Computed values

gas-phase reaction Fe(PF3)3 → Fe(PF3)2 + PF3; PBE0-D3(BJ); r(Fe-P), leaving ligand, reactant geometry 2.117 angstrom; Σ(Wiberg-Mayer bond orders) to the leaving ligand 0.76; k_rel (relaxed force constant) of the bond undergoing dissociation 190 N/m; q_Bader(LG), reactant (LG = leaving group) -0.12 e; electronic bond dissociation energy without fragment relaxation 169 kJ mol⁻¹